First-principles data

## rhombohedral Ni2BiBr (#166), P = 2 GPa
LDA+SOC results
density of states N(E) averaged over approximately E_F ± 0.2 eV: 0.721 states/eV per atom
average Fermi velocity: 3.148 10⁵ m/s

## TiVGe4 (F222)
LDA results
volume per atom: 14 Å^3/atom

## TiWO5 (Pm), +1% biaxial strain in the (001) plane
r²SCAN results
remark: doubtful
electron effective mass: 0.77 mₑ

## TaZrN2 (P-6)
GGA-PBE results
remark: doubtful: it includes the strain energy of another functional's geometry
formation energy: -1.4 eV/atom